Sc$_5$ZrSb$_6$ (scandium zirconium antimonide) (C2/m) by r²SCAN → length of lattice vector a 7.185 Å, b 12.46 Å, cell parameter along the c axis 7.189 Å
VTlF$_2$ (vanadium thallium fluoride), slab model of the (11$\bar{2}$0) surface, about 10 Å thick (on the ordered crystal's own axes), with In for the outermost Tl by PBEsol → density of states within about 0.2 eV of the Fermi energy 0.425 states/eV per atom, spin polarization around the Fermi energy 52.12 %, largest single-site spin moment (m$_{max}$) 2.333 μB
CsLi$_2$Sb (cesium lithium antimonide) (Pmmn), (100) facet, 9.5 Å film by PBEsol → surface energy 0.5 J m-2
In$_3$GaAl$_4$As$_8$ (indium gallium aluminum arsenide) (Pm), neutral missing Al atom (site 1 of 4), 32-atom cell by PBEsol+SOC → largest single-site spin moment (m$_{max}$) 0.219 μB, largest magnitude of the atomic orbital moment μ$_L$ 0.003 μB
MnNiGe (manganese nickel germanide) (Pnma) by r²SCAN → net spin moment 1.1 Bohr magnetons per atom
MgZnSe$_2$ (magnesium zinc selenide) (Cm), Cd at the Zn position (site 1 of 4), 1 in 8 by SevenNet-0 (machine-learned potential) → substitution energy E$_{sub}$ 0.2 eV
FO$_4$Rb$_3$ (100) surface (I4/mmm), 10.1 Å film by r2SCAN+D3(BJ) (remark: doubtful: it includes the strain energy of another functional's geometry) → surface energy 0.4 J m-2
CdSSeTeZn$_2$ (I2$_1$2$_1$2$_1$) by PET-OMat-S (machine-learned potential) → mean atomic volume 24 Å³ per atom
Au$_3$In$_3$BiSb$_2$ (gold indium bismuth antimonide) (P3m1), (11$\bar{2}$0) facet, 4.6 Å film by PBEsol → average nearest-neighbor distance 2.793 Å, separation of the film's two opposite outermost atomic planes 2.887 Å, separation of the closest pair of atoms 2.746 Å
Mg$_6$Ga$_2$N (magnesium gallium nitride) (Fm$\bar{3}$m), (111) facet, 9.9 Å film by HSE06 → calculated electronic band gap 0.0 eV
Ni9InSn2 (P4/mmm), neutral In vacancy, 48-atom cell by r²SCAN → mean radial displacement of the defect's first coordination shell (positive outward) -0.117 Å, max. displacement of host atoms 0.123 Å
AsNb$_2$P (C2), C at the As position (site 1 of 3), 25% C by r²SCAN → length of lattice vector a 10.53 Å, b 11.49 Å, cell parameter along the c axis 4.746 Å, avg. dopant–NN distance (6 neighbors) 2.438 Å, ΔV/V (per-atom volumes) -4.075 %
intermetallic CaAu$_3$Zn$_3$ (11$\bar{2}$0) surface (P6$_3$/m), 8.3 Å film by HSE06 → calculated electronic band gap 0.0 eV
intermetallic Ti$_3$Mo$_3$Al$_2$ (R32) by PBEsol → mean atomic volume 15 Å³ per atom
LiScTi$_2$O$_6$ (lithium scandium titanium oxide) (R3), neutral Sc on the Li site, 40-atom cell, from the pure elements by r²SCAN → formation enthalpy -1.7 eV
orthorhombic LaInO3 (Pnma), Lu substituting for La, 1 in 8 by PBEsol → substitution energy E$_{sub}$ 0.3 eV
Li$_4$WO$_5$ (lithium tungsten oxide) (P$\bar{1}$), Co at the Li position (site 2 of 5), 1 in 16 by EV93 → cell spin magnetic moment 2 μB, largest single-site spin moment (m$_{max}$) 2.084 μB
As$_3$S$_6$Sc (P2$_1$/m), Sb at the As position (site 3 of 3), 1 in 12 by HSE06+D3(BJ) (remark: doubtful: it includes the strain energy of another functional's geometry) → substitution energy E$_{sub}$ -0.5 eV
TmMn$_2$Ge$_2$ (thulium manganese germanide) (I4/mmm), (100) facet, 3.9 Å film by PBEsol → spin polarization around the Fermi energy -75.38 %, largest single-site spin moment (m$_{max}$) 2.825 μB
Cu$_3$K$_2$O$_{12}$Se$_4$ (P$\bar{1}$), neutral missing Cu atom (site 1 of 2), 42-atom cell, from the pure elements by PBEsol → formation enthalpy 1.7 eV
VSiTe (P4/nmm), Se substituting for Te, 1 in 8 by LDA (remark: doubtful: it includes the strain energy of another functional's geometry) → substitution energy E$_{sub}$ -0.5 eV
NbF4 (I4/mmm) by SevenNet-l3i5 (machine-learned potential) (remark: doubtful: it includes the strain energy of another functional's geometry) → formation energy per atom -2.9 eV atom⁻¹
MgScIr2Ga2 (P-3m1), (11-20) surface, 6.5 Å film by HSE12 → density of states within about 0.2 eV of the Fermi energy 0.295 states/eV per atom
W$_4$C$_3$ (tungsten carbide) (R$\bar{3}$m), (11$\bar{2}$0) facet, 7.5 Å film by r²SCAN → surface energy 2.5 J m-2